Computed values

CsCd2BO3BrCl [R3]; hybrid DFT (HSE06); formation energy per atom -1.8 eV per atom
low quartz (silicon(IV) oxide); DFT (PBEsol); lowest optical phonon frequency at Γ (imaginary shown as negative) 119.4 cm^-1; lattice thermal conductivity at 300 K, averaged over x, y and z 4.952 W m-1 K-1; lattice thermal conductivity κ⊥ (normal to c) at 300 K 3.938 W m-1 K-1; lattice thermal conductivity parallel to c (300 K) 6.978 W m-1 K-1; directionally averaged lattice thermal conductivity at 300 K without isotope scattering 4.961 W m-1 K-1 [experiment: thermal conductivity 8.8 W/(m K) (quartz, soil mineral component), thermal conductivity 0.0621 W/(cm K) (α-quartz, single crystal, in the basal plane, 300 K), thermal conductivity 11.6 W/(m K) (quartz, single crystal, along c, 273 K)]
Co2NbZr2 [Immm], (001) plane strained biaxially by +1.2%; MACE-MPA-0 (machine-learned potential); lowest optical phonon frequency at Γ (imaginary shown as negative) 90.37 cm^-1
Mo2TiZrSi4 [Pm]; DFT (r2SCAN); volume per atom 15 Å^3/atom